Calculated properties

| Crystal | Symmetry | Case | Theory | Remark | Result |
|---|---|---|---|---|---|
| Al2AsSb | R3m, no. 160 | (11-20) plane strained biaxially by +1% | PBE | without LO-TO splitting | highest phonon wavenumber at q = 0 (without LO–TO splitting) 339 cm-1 |
| Si2CGe | Pmm2 | +6.75% shear strain between [100] and [001] | PBE | - | average DOS within approximately ±0.2 eV of the Fermi level 0.153 states/eV per atom; average electron speed at the Fermi level 4.852 10⁵ m/s; strain energy Es 21.45 meV/atom; shear stress τ 6.284 GPa |